| Formula | Case | Theory | Remark | Result |
|---|---|---|---|---|
| gas-phase reaction SF2 → SF + F | - | PBE0-D3(BJ) | not checked against measurements | reaction enthalpy for bond cleavage at 298 K 364.7 kJ mol⁻¹; reaction entropy ΔSr (298 K, 1 bar) 126 J/(mol K) |
| the gas-phase reaction MgCp(OMe) → MgCp + OMe | - | ωB97M(2)//PBE0-D3(BJ) | not checked against measurements | reaction enthalpy for bond cleavage at 298 K 382.0 kJ mol⁻¹ |
| gas-phase reaction SnMe3(OtBu) → SnMe2(OtBu) + Me | - | CCSD(T)//PBE0-D3(BJ) | - | reaction enthalpy for bond cleavage at 298 K 289.4 kJ mol⁻¹ |
| gas-phase reaction BHMe2 → BMe2 + H | - | r2SCAN-D4//PBE0-D3(BJ) | not checked against measurements | reaction enthalpy for bond cleavage at 298 K 411.5 kJ mol⁻¹ |
| gas-phase reaction Hf(NMe2)3(OCH2CF3) → Hf(NMe2)3 + OCH2CF3 | - | ωB97M(2)//PBE0-D3(BJ) | not checked against measurements | reaction enthalpy for bond cleavage at 298 K 528.7 kJ mol⁻¹ |
| the gas-phase reaction TiCl3(NH2) → TiCl3 + NH2 | - | ωB97M-V//PBE0-D3(BJ) | not checked against measurements | reaction enthalpy for bond cleavage at 298 K 312.5 kJ mol⁻¹; Gibbs free energy of reaction at 298 K and 1 bar 270 kJ mol⁻¹; Gibbs free energy of reaction at 500 K and 1 bar 241 kJ mol⁻¹; Gibbs free energy of reaction at 700 K and 1 bar 213 kJ mol⁻¹ |
| gas-phase reaction Ir(hfac)(CO)2 → Ir(hfac)(CO) + CO | hfac: hexafluoroacetylacetonato | ωB97M(2)//PBE0-D3(BJ) | not checked against measurements | reaction enthalpy for bond cleavage at 298 K 293.8 kJ mol⁻¹ |
| gas-phase reaction Sr(Me-amd)2 → Sr(Me-amd) + Me-amd | Me-amd: N,N'-dimethylacetamidinato | r2SCAN-D4//PBE0-D3(BJ) | not checked against measurements | reaction enthalpy for bond cleavage at 298 K 371.8 kJ mol⁻¹ |
| gas-phase reaction CoCp(CO)(py) → CoCp(CO) + pyridine | py: pyridine | PBE0-D3(BJ) | this method missed its lab check; a ground state's spin is unsure | reaction enthalpy for bond cleavage at 298 K 59.4 kJ mol⁻¹; reaction entropy ΔSr (298 K, 1 bar) 147 J/(mol K) |
| gas-phase reaction GeCl3(NiPr2) → GeCl3 + NiPr2 | - | ωB97M-V//PBE0-D3(BJ) | not checked against measurements | reaction enthalpy for bond cleavage at 298 K 293.4 kJ mol⁻¹; Gibbs free energy of reaction at 298 K and 1 bar 234 kJ mol⁻¹; Gibbs free energy of reaction at 500 K and 1 bar 192 kJ mol⁻¹; Gibbs free energy of reaction at 700 K and 1 bar 151 kJ mol⁻¹ |
| gas-phase reaction NbCl2 → NbCl + Cl | - | CCSD(T)//PBE0-D3(BJ) | not checked against measurements | reaction enthalpy for bond cleavage at 298 K 498.1 kJ mol⁻¹ |
| gas-phase reaction Ir(thd)(C2H4)2 → Ir(thd)(C2H4) + C2H4 | thd: 2,2,6,6-tetramethyl-3,5-heptanedionato | ωB97M-V//PBE0-D3(BJ) | not checked against measurements | reaction enthalpy for bond cleavage at 298 K 227.4 kJ mol⁻¹; Gibbs free energy of reaction at 298 K and 1 bar 172 kJ mol⁻¹; Gibbs free energy of reaction at 500 K and 1 bar 134 kJ mol⁻¹; Gibbs free energy of reaction at 700 K and 1 bar 97 kJ mol⁻¹ |
| the gas-phase reaction Zr(SiH3)(NMe2)3 → Zr(SiH3)(NMe2)2 + NMe2 | - | ωB97M-V//PBE0-D3(BJ) | not checked against measurements | reaction enthalpy for bond cleavage at 298 K 394.7 kJ mol⁻¹; Gibbs free energy of reaction at 298 K and 1 bar 331 kJ mol⁻¹; Gibbs free energy of reaction at 500 K and 1 bar 287 kJ mol⁻¹; Gibbs free energy of reaction at 700 K and 1 bar 245 kJ mol⁻¹ |
| gas-phase reaction BiH2(NCO) → BiH2 + NCO | - | r2SCAN-D4//PBE0-D3(BJ) | not checked against measurements | reaction enthalpy for bond cleavage at 298 K 269.9 kJ mol⁻¹ |
| gas-phase reaction TiCl3(NC4H8) → TiCl3 + NC4H8 | NC4H8: pyrrolidino | ωB97M(2)//PBE0-D3(BJ) | not checked against measurements | reaction enthalpy for bond cleavage at 298 K 315.9 kJ mol⁻¹ |
| the gas-phase reaction FeCpCl(CO)2 → FeCp(CO)2 + Cl | - | CCSD(T)//PBE0-D3(BJ) | a large T1 diagnostic | reaction enthalpy for bond cleavage at 298 K 299.6 kJ mol⁻¹ |